First-principles data

amorphous 29.9Ga2O3–48.1ZnO–22.1WO3 (mol%) by r2SCAN with HSE06's shift (remark: a learned potential made the glass) -> calculated optical band gap (Tauc) 3.94 eV, n at 633 nm 1.953
a-Si30Te55Se15 by r2SCAN with HSE06's shift (remark: a learned potential made the glass; this method failed a lab check: Tauc gap, between like materials) -> calculated optical band gap (Tauc) 1.21 eV
a-Si0.64Ca0.18Y0.18O0.742N0.658 by DFT (r2SCAN) (remark: a learned potential made the glass) -> ε(0) 11.1
a-Si0.79Ba0.21O0.632N0.772 by DFT (r2SCAN) (remark: a learned potential made the glass) -> ε(0) 9.55
amorphous 44.8SiO2–21.2La2O3–20.6HfO2–13.3TiO2 (mol%) by DFT (r2SCAN) (remark: a learned potential made the glass) -> ε(0) 15.3
amorphous 31.5In2O3–37.8SnO2–22.4WO3–8.4Ga2O3 (mol%) by r2SCAN+rVV10 (remark: a learned potential made the glass) -> ρ 6.659 g/cm³, Young's modulus (Y) 96.0 GPa, ⟨CN_cation⟩ 5.54, mean bond length 2.060 Å, formation energy per atom (E_form) -1.90 eV/atom
amorphous 56.2ZnO–31.5HfO2–12.4Ga2O3 (mol%) by DFT (r2SCAN) (remark: a learned potential made the glass) -> ε(0) 14.7
amorphous 26.6In2O3–30.4SnO2–27.8GeO2–15.2ZnO (mol%) by r2SCAN+rVV10 (remark: a learned potential made the glass) -> ρ 6.137 g/cm³, Young's modulus (Y) 102 GPa, ⟨CN_cation⟩ 5.33, mean bond length 2.053 Å, formation energy per atom (E_form) -1.75 eV/atom
amorphous Y92Sr8 oxynitride with 48% N by r2SCAN with HSE06's shift (remark: a learned potential made the glass) -> calculated optical band gap (Tauc) 2.85 eV, n at 633 nm 2.348
amorphous 75In2O3–25Ga2O3 (mol%) by r2SCAN+rVV10 (remark: a learned potential made the glass) -> ρ 6.510 g/cm³, Young's modulus (Y) 103 GPa, ⟨CN_cation⟩ 5.36, mean bond length 2.106 Å, formation energy per atom (E_form) -1.82 eV/atom
amorphous Si63Al37 oxide by hybrid DFT (HSE06) (remark: a learned potential made the glass) -> calculated band gap (tail states included) 5.97 eV
amorphous 73.9Al2O3–26.1ZrO2 (mol%) by r2SCAN+rVV10 (remark: a learned potential made the glass) -> ρ 3.691 g/cm³, Young's modulus (Y) 159 GPa, ⟨CN_cation⟩ 4.97, mean bond length 1.878 Å, formation energy per atom (E_form) -3.30 eV/atom